DFT results

Y₂CoSe (Cmcm, no. 63) / r²SCAN / nearest neighbours (Co–Co) 2.27 Å / nearest neighbours (Y–Co) 2.86 Å / nearest neighbours (Y–Se) 2.86 Å
Zr2V3Fe (R-3m) / r²SCAN / nearest neighbours (V–Fe) 2.52 Å / nearest neighbours (Zr–V) 2.93 Å